Calculated properties

compound, symmetry, theory, result
monoclinic Sn7Ag4Sr3, C2/m, r2SCAN, resistivity times mean free path along worst axis 41.2 ×10⁻¹⁶ Ω m²
tetragonal BiAu2La2, P4/mbm, r2SCAN+rVV10, "electrons per atom (filled shells, La 5d) 2.1; band centre from the Fermi level (filled shells, La 5d) -2.70 eV; electrons per atom (filled shells, La 4f) 0.2; band centre from the Fermi level (filled shells, La 4f) -2.20 eV; electrons per atom (filled shells, Au 5d) 9.5; band centre from the Fermi level (filled shells, Au 5d) -5.15 eV"
BaMoF7, P21/m, r2SCAN+U, magnetisation 0.090 T
monoclinic GaBa2SbO, P21/m, r2SCAN+rVV10, elastic constant (C46) 4.5 GPa